We ran r²SCAN on Cu₄Au₃Ge [P4/mmm] (remark: elastically unstable) and found that its volumetric mass density is 13.2 g/cm³.